Computed values

the reaction SiClF* → SiCl* + F* on Si-terminated HfSi(210) (axes b < c < a); harmonic transition-state theory on optB88-vdW//rev-vdW-DF2 (remark: the same calculation in rev-vdW-DF2 missed its lab check on barriers); log10 of the forward rate constant in s⁻¹ (200 °C): 9.3; log10 of the forward rate constant in s⁻¹ (300 °C): 10.0; log10 of the forward rate constant in s⁻¹ (400 °C): 10.4; log10 of the backward rate constant in s⁻¹ (300 °C, per site at unit coverages): 7.2
β-Si₃N₄(0001) surface with 6.0 NH₂ and 6.0 NH groups per nm², C atom (in a molecule with no bond to the surface; bonded to 2 H, N and C; C-N 1.46 Å, C-C 1.52 Å) of intact adsorbed Ta(NtBu)(NEt2)3, coverage 0.67 × 10¹⁴ cm⁻²; r2SCAN ΔSCF on r2SCAN+rVV10 geometries (remark: not checked against measurements); core-level C 1s binding-energy shift (relative to C bonded to 2 H, N and C in gaseous Ta(NtBu)(NEt2)3, a mean over 6 such atoms): -1.39 eV; initial-state part of the C 1s shift (relative to C bonded to 2 H, N and C in gaseous Ta(NtBu)(NEt2)3, a mean over 6 such atoms): -0.49 eV; final-state (screening) part of the C 1s shift (relative to C bonded to 2 H, N and C in gaseous Ta(NtBu)(NEt2)3, a mean over 6 such atoms): -0.90 eV
amorphous In-Ga-O with In:Ga = 3:1, In atom (bonded to 5 O; 3.35 Å from the defect) at interstitial H (charge +1; as a hydroxyl; nearest metals In at 2.5 Å, In at 2.7 Å, In at 2.9 Å, In at 3.2 Å and In at 3.3 Å); r2SCAN (remark: not checked against measurements; a learned potential made the glass; without the cell's charged background, about 0.2 eV higher per unit of positive charge; with the core hole its sign may differ); initial-state In 1s binding-energy shift (relative to its element's mean in the defect-free film): 0.44 eV; initial-state In 1s binding-energy shift (relative to the same atom without the defect): 0.20 eV
α-Al2O3 (space group R-3c), Ge on Al's site, net spin 0 μB at charge +1 and 1 μB at charge 0; HSE06 (remark: one charge is never the lowest (negative U); such values missed their lab check); relaxation energy (charge +1, from the geometry of charge 0): 2.05 eV; Huang Rhys factor (charge +1, from the geometry of charge 0): 29; effective phonon energy (charge +1, along the +1/0 configuration coordinate): 66 meV; relaxation energy (charge 0, from the geometry of charge +1): 1.99 eV; Huang Rhys factor (charge 0, from the geometry of charge +1): 30; effective phonon energy (charge 0, along the +1/0 configuration coordinate): 62 meV
single Sc impurity atom in amorphous BN with sp² bonding, mean of per-cell minimum-energy sites; r2SCAN+rVV10 on r2SCAN geometries (remark: not checked against measurements; the glass is a bond-switching model; the guest binds to a flaw of the glass in some cells; an electronic state is unsure; charge or spin leaves the guest in some cells; inside a band); transition level above valence band (+2/+1): -0.02 eV
SiC (space group P6₃mc), substitutional Ta on the Si site at the Si-core 30° Shockley partial in the basal plane, 4H polytype, Burgers vector 1/3⟨1-100⟩, line along ⟨11-20⟩, glide plane (0001), core structure: glide set, with its core atoms paired along the line, one defect per 12.3 Å of line; dielectric-dependent r2SCAN hybrid on r2SCAN geometries (remark: the same calculation in r2SCAN missed its lab check in Si); binding energy to the dislocation (positive if they attract, charge +1): 0.76 eV
surface reaction Co(CO)₃(NO)(a) → Co(CO)₂(NO)(a) + CO(a) on Si-terminated CoSi₂(111) with H preadsorbed at 8.1 atoms nm⁻², cell cross-section 1.12 nm^2; harmonic transition-state theory on r2SCAN+rVV10//rev-vdW-DF2 (remark: the same calculation in rev-vdW-DF2 missed its lab check on clean surfaces' barriers; counts from the reactant's rearranged layer; the top may be too high, as its layer is in a higher form than the reactant's; any barrier to entering the layer is left out; may be too fast, as any rise to the separated fragments isn't counted); log10 of the reaction probability per collision from the gas (300 °C, if the layer doesn't block it): -5.5
reaction RhO(EtCp)* → Rh(EtCp)* + O* on Rh(100); harmonic transition-state theory on rev-vdW-DF2 (remark: this method missed its lab check on barriers); log10 of the backward rate constant in s⁻¹ (300 °C, per site at unit coverages): 8.8
a single Ga adatom on monolayer 1T-PtS2; transition-state theory on rev-vdW-DF2 with r2SCAN+rVV10's prefactor (remark: the same calculation in r2SCAN+rVV10 missed its lab check on barriers); rate per path of hopping in the easiest direction (25 °C): 1.3e+10 s⁻¹; rate per path of hopping in the easiest direction (100 °C): 3.6e+10 s⁻¹
amorphous In-Ga oxide (In:Ga = 2:1), O atom (bonded to 1 In and 2 Ga; 3.43 Å from the defect) at an O vacancy holding one H (charge +1; as H on metal; the missing O was bonded to 1 In and 2 Ga; nearest metals In at 1.6 Å, Ga at 1.9 Å, Ga at 3.2 Å, In at 3.2 Å and Ga at 3.3 Å); r2SCAN (remark: such values missed their lab check; a learned potential made the glass; includes a lasting rearrangement of the glass); quadrupole coupling C_Q of ¹⁷O: 4.99 MHz; field-gradient asymmetry η: 0.74
amorphous In2O3, In atom (bonded to 5 O; to 4 O without the defect; 3.25 Å from the defect) at an O vacancy holding one H (charge -1; as H on metal; the missing O was bonded to 3 In; nearest metals In at 1.7 Å, In at 1.9 Å, In at 2.2 Å, In at 3.3 Å and In at 3.7 Å); r2SCAN (remark: not checked against measurements; a learned potential made the glass; the structure isn't a minimum in HSE06; it may ionize in a larger cell; metals trap two of the electrons, and in HSE06 such forms are almost never as stable as charge +1; without the cell's charged background, about 0.2 eV higher per unit of positive charge; with the core hole its sign may differ); initial-state In 1s binding-energy shift (relative to its element's mean in the defect-free film): 0.19 eV; initial-state In 1s binding-energy shift (relative to the same atom without the defect): -0.01 eV
elementary step AlCl₃(ads) → AlCl₂(ads) + Cl(ads) on NiAl(110) terminated by both Al and Ni, at a 1-dimethylamino-2-propoxide precoverage of 2.4 nm⁻², 1.64 nm² cell, dmap: 1-dimethylamino-2-propoxide; harmonic transition-state theory on r2SCAN+rVV10//rev-vdW-DF2 (remark: the same calculation in rev-vdW-DF2 missed its lab check on clean surfaces' barriers; the layer has a lower arrangement that the search missed; the saddle has no imaginary mode on a rigid slab; the layer rearranges into a higher form than its reference, and a lower one may exist; may be too fast, as any rise to the separated fragments isn't counted); log10 of the forward rate constant in s⁻¹ (200 °C): 11.9; log10 of the forward rate constant in s⁻¹ (300 °C): 12.0; log10 of the forward rate constant in s⁻¹ (400 °C): 12.1
bare NiSi (010) substrate (Pnma axes, b < a, c), C atom (bonded to 3 H and N; one of 4 alike) of intact adsorbed Zr(NEtMe)4, coverage 0.44 × 10¹⁴ cm⁻²; r2SCAN+rVV10 (remark: the thin slab distorts; the surface is metastable, as it has a lower form; partly dissociated, with a bond stretched by over 18%); bond length C-H: 1.09 Å; bond length C-N: 1.47 Å; height above the adsorbate-free surface's top heavy atom: 2.3 Å
W on Ga's site near the interface of amorphous Al2O3 on amorphous InGaZnO4, 0.6 Å into the amorphous InGaZnO4 from interface 2, at a site bonded to 5 O, Fermi level at the VBM of amorphous InGaZnO4, against bcc W and α-Ga; HSE06 (remark: one site in one model; not converged with the cell's size; a hybrid's energy for a metal is a doubtful reference; not checked against measurements); formation energy (charge 0): 1.52 eV
amorphous Ga-Zn-O with Ga:Zn = 5:1, Ga atom (bonded to 5 O at 1.88 to 2.02 Å) (the higher in coupling of 2 such), defect-free, melt-quenched sample 8; r2SCAN with semicore states (remark: such values missed their lab check; a learned potential made the glass); quadrupole coupling C_Q of ⁷¹Ga: 29.9 MHz
vapor-phase conversion of Ru(C₆H₆) into RuH(C₆H₆)(CH₃) via CH₄ oxidative addition; CCSD(T)//ωB97X-D3(BJ) (ωB97X-V for some structures) (remark: the same calculation in ωB97M-V missed its lab check on transition metals' reaction enthalpies); reaction enthalpy at 298 K: -91.7 kJ/mol